Calculations on solute Ir atoms in hexagonal zirconium diboride (#191) (element-rich limits at μ$_{i}$ = μ$_{i}$(pure element) or where a vacancy formation energy reaches zero, other compounds neglected) with RPBE on r2SCAN geometries (remark: the same calculation in r2SCAN missed its lab check; may not be converged with the cell's size; this route is in doubt) yield an equilibrium activation energy Q for diffusion via Zr vacancies in the Zr-rich limit, measured from its lowest-energy site of 11.27 eV and a Q (V_Zr mechanism, equilibrium, B-rich, from the most stable site) of 6.01 eV.

With optB86b-vdW on r2SCAN geometries, we obtain for dissolved Bi in ZrN (Fm-3m) (rich limits set by the pure elements or spontaneous vacancies, ignoring other compounds) (remark: the same calculation in r2SCAN missed its lab check) an equilibrium activation energy Q for diffusion via Zr vacancies in the Zr-rich limit, measured from its lowest-energy site of 6.80 eV, a Q (V_N mechanism, equilibrium, Zr-rich, from the most stable site) of 3.69 eV, a Q (V_Zr mechanism, equilibrium, N-rich, from the most stable site) of 3.98 eV and an equilibrium activation energy Q for diffusion via N vacancies in the N-rich limit, measured from its lowest-energy site of 12.15 eV.

With r2SCAN, we obtain for dissolved Os in ZrC (Fm-3m) (rich limits set by the pure elements or spontaneous vacancies, ignoring other compounds) (remark: this method missed its lab check; this route is in doubt) an equilibrium activation energy Q for diffusion via Zr vacancies in the Zr-rich limit, measured from its lowest-energy site of 10.57 eV and a Q (V_Zr mechanism, equilibrium, C-rich, from the most stable site) of 9.42 eV.